With r²SCAN+rVV10 shifted to the HSE06 gap, we obtain for C10H6N8 [P2_1/c, No. 14] a calculated energy difference ΔE (absorption onset minus band gap) of 0.16 eV, a direct absorption edge (α = 10 μm⁻¹) of 3.89 eV, a 589 nm absorption coefficient due to k-conserving transitions of 0.00 per μm and an ideal solar conversion efficiency of a 0.5 micron thick PV cell without phonon-assisted absorption of 5.5 %.

With r²SCAN+rVV10 shifted to the HSE06 gap, we obtain for C11H6ClN4O3Re [P-1] a calculated energy difference ΔE (absorption onset minus band gap) of 0.03 eV, a direct absorption edge (α = 10 μm⁻¹) of 2.40 eV, a 589 nm absorption coefficient due to k-conserving transitions of 0.00 per μm and an ideal solar conversion efficiency of a 0.5 micron thick PV cell without phonon-assisted absorption of 14.3 %.

With r²SCAN shifted to the HSE06 gap, we obtain for MoLaB4 [Pbam, No. 55] a calculated energy difference ΔE (absorption onset minus band gap) of 0.12 eV, a direct absorption edge (α = 10 μm⁻¹) of 0.93 eV, a 589 nm absorption coefficient due to k-conserving transitions of 48 per μm and an ideal solar conversion efficiency of a 0.5 micron thick PV cell without phonon-assisted absorption of 12.3 %.

With r²SCAN+rVV10 shifted to the HSE06 gap, we obtain for SrMgBiI [R-3m] a calculated energy difference ΔE (absorption onset minus band gap) of 0.18 eV, a direct absorption edge (α = 10 μm⁻¹) of 2.77 eV, a 589 nm absorption coefficient due to k-conserving transitions of 2.0 per μm and an ideal solar conversion efficiency of a 0.5 micron thick PV cell without phonon-assisted absorption of 19.7 %.

With r²SCAN shifted to the HSE06 gap + spin-orbit coupling, we obtain for AuBiO2 [R-3m, No. 166] a calculated energy difference ΔE (absorption onset minus band gap) of 1.47 eV, a direct absorption edge (α = 10 μm⁻¹) of 3.04 eV, a 589 nm absorption coefficient due to k-conserving transitions of 0.00 per μm and an ideal solar conversion efficiency of a 0.5 micron thick PV cell without phonon-assisted absorption of 4.7 %.

With r²SCAN+rVV10 shifted to the HSE06 gap, we obtain for Sr2GeTe2S2 [P21/m] a calculated energy difference ΔE (absorption onset minus band gap) of 0.88 eV, a direct absorption edge (α = 10 μm⁻¹) of 2.33 eV, a 589 nm absorption coefficient due to k-conserving transitions of 2.0 per μm and an ideal solar conversion efficiency of a 0.5 micron thick PV cell without phonon-assisted absorption of 14.6 %.

With r²SCAN+rVV10 shifted to the HSE06 gap, we obtain for HgPbBr2 [R-3m, No. 166] a calculated energy difference ΔE (absorption onset minus band gap) of 0.50 eV, a direct absorption edge (α = 10 μm⁻¹) of 3.35 eV, a 589 nm absorption coefficient due to k-conserving transitions of 0.00 per μm and an ideal solar conversion efficiency of a 0.5 micron thick PV cell without phonon-assisted absorption of 7.0 %.

With r²SCAN shifted to the HSE06 gap, we obtain for GaNa6As3 [P-1, No. 2] a calculated energy difference ΔE (absorption onset minus band gap) of 0.05 eV, a direct absorption edge (α = 10 μm⁻¹) of 2.32 eV, a 589 nm absorption coefficient due to k-conserving transitions of 6.4 per μm and an ideal solar conversion efficiency of a 0.5 micron thick PV cell without phonon-assisted absorption of 31.2 %.

Calculations on C2H10Cl2N2Pt [P4/mnc, No. 128] with r²SCAN+rVV10 shifted to the HSE06 gap yield a calculated energy difference ΔE (absorption onset minus band gap) of 2.17 eV, a direct absorption edge (α = 10 μm⁻¹) of 4.21 eV, a 589 nm absorption coefficient due to k-conserving transitions of 0.11 per μm and an ideal solar conversion efficiency of a 0.5 micron thick PV cell without phonon-assisted absorption of 2.0 %.

Calculations on PuNpO5 [C2/c, No. 15] with r²SCAN shifted to the HSE06 gap yield a calculated energy difference ΔE (absorption onset minus band gap) of 0.11 eV, a direct absorption edge (α = 10 μm⁻¹) of 2.73 eV, a 589 nm absorption coefficient due to k-conserving transitions of 0.00 per μm and an ideal solar conversion efficiency of a 0.5 micron thick PV cell without phonon-assisted absorption of 12.8 %.

With r²SCAN+rVV10 shifted to the HSE06 gap, we obtain for K2NaScBi2 [Ibam] a calculated energy difference ΔE (absorption onset minus band gap) of 0.40 eV, a direct absorption edge (α = 10 μm⁻¹) of 2.02 eV and an ideal solar conversion efficiency of a 0.5 micron thick PV cell without phonon-assisted absorption of 21.6 %.

Calculations on Ga2MgSe2S2 [R-3m, No. 166] with r²SCAN+rVV10 shifted to the HSE06 gap yield a calculated energy difference ΔE (absorption onset minus band gap) of 0.62 eV, a direct absorption edge (α = 10 μm⁻¹) of 3.67 eV, a 589 nm absorption coefficient due to k-conserving transitions of 0.00 per μm and an ideal solar conversion efficiency of a 0.5 micron thick PV cell without phonon-assisted absorption of 9.0 %.

Calculations on RaWP2O8 [C2/m, No. 12] with r²SCAN+U shifted to the HSE06 gap yield a calculated energy difference ΔE (absorption onset minus band gap) of 1.83 eV, a direct absorption edge (α = 10 μm⁻¹) of 4.38 eV, a 589 nm absorption coefficient due to k-conserving transitions of 0.047 per μm and an ideal solar conversion efficiency of a 0.5 micron thick PV cell without phonon-assisted absorption of 2.1 %.

Calculations on PbSe [P63/mmc] with r²SCAN shifted to the HSE06 gap + spin-orbit coupling yield a calculated energy difference ΔE (absorption onset minus band gap) of 0.10 eV, a direct absorption edge (α = 10 μm⁻¹) of 1.65 eV and an ideal solar conversion efficiency of a 0.5 micron thick PV cell without phonon-assisted absorption of 23.7 %.

With r²SCAN shifted to the HSE06 gap, we obtain for NpPaCoS4 [P-1, No. 2] a calculated energy difference ΔE (absorption onset minus band gap) of 0.23 eV, a direct absorption edge (α = 10 μm⁻¹) of 1.20 eV, a 589 nm absorption coefficient due to k-conserving transitions of 30 per μm and an ideal solar conversion efficiency of a 0.5 micron thick PV cell without phonon-assisted absorption of 24.7 %.

With r²SCAN+U shifted to the HSE06 gap, we obtain for NiLi5Si2O8 [C2, No. 5] a calculated energy difference ΔE (absorption onset minus band gap) of 0.07 eV, a direct absorption edge (α = 10 μm⁻¹) of 2.81 eV, a 589 nm absorption coefficient due to k-conserving transitions of 0.00 per μm and an ideal solar conversion efficiency of a 0.5 micron thick PV cell without phonon-assisted absorption of 8.8 %.